Computed values

| compound | system | theory | normal kinetic energy of SiH$_{2}$F at 148.3 fs [eV] |
|---|---|---|---|
| Si(110), with one H on each top Si atom, then modified (added HF: 3.2 per nm²) | recoil ejection of SiH2F from the surface, kick along the outward normal to the group SiH2F as a whole, which has 1 Si-Si bond to the surface and whose Si lies 0.95 Å below the highest atom, 1.25 nm² cell at 0 K, one trajectory after a recoil of 5.3 eV | r2SCAN molecular dynamics | 0.39 |